With PBEsol at r2SCAN's lattice, we obtain for the As_{B}–C_{As} pair in cubic BAs (charge -1, C3v symmetry, local vibrational mode: the highest of 4, 2-fold degenerate) (remark: the cell may be too small; may depend on the cell's size and k-points) an ω_harm of 856 cm-1.